Computed values

With hybrid DFT (HSE06), we obtain for Ba2Cu2Te2Se [C2/m] a formation energy from the elements of -1.28 eV/atom.